Calculated properties

Within optB88-vdW//rev-vdW-DF2, CF3* dissociation to CF2* + F* at the (211) surface of iridium (remark: not checked against measurements) is found to have a reaction energy (each species adsorbed separately) of -0.78 eV.
RuO4* dissociation to RuO3* + O* at the (10-15) surface of ruthenium was studied in r2SCAN+rVV10//rev-vdW-DF2 (remark: this method puts whole depositions too far uphill), where its reaction energy (each species adsorbed separately) equals -0.97 eV.
Within r2SCAN+rVV10, the reaction MoO2(acac)2 → MoO(acac)2* + O* (MoO2(acac)2 = bis(acetylacetonato)dioxomolybdenum) on bare molybdenum(110) (slab cell with a surface area of 1.54 nm²) (remark: not checked against measurements; a structure isn't fully relaxed; other bonds change too) is found to have a reaction energy (from the separated reactants to the adsorbed products, with the surface annealed) of -7.48 eV.
The reaction O-H* + SiMe3(NEt2) → O-SiMe3* + HNEt2 (SiMe3(NEt2) = (diethylamino)trimethylsilane) on amorphous SiO2 with 4.1 OH per 100 Å² of surface (slab cell with a surface area of 1.45 nm²) was studied in HSE06-D3(BJ)//r2SCAN+rVV10 (remark: not checked against measurements; one patch of a glass that a learned potential made; the reference surface relaxed to a lower form; the slab has a lower form), where its reaction energy (from the separated reactants to the adsorbed products) equals -1.67 eV, its reaction energy (from the separated reactants to the separated products) equals -1.04 eV and its desorption energy of the gaseous product equals 0.64 eV.